Crystal & Symmetry & Case & Method & Remark & Result \\
\hline
Mg2Cd3Te5 & I-4m2 & +2.4% uniaxial strain along [100] & DFT-PBEsol & doubtful & mean clamped-ion dielectric constant 7.345; n_avg (long-wavelength limit, mean over directions) 2.710 \\
LaZn2Sb & P4/mmm, no. 123 & - & DFT-HSE06 & - & density of states within about 0.2 eV of the Fermi energy 0.322 states/eV per atom; mean Fermi velocity ⟨vF⟩ 7.444 10⁵ m/s \\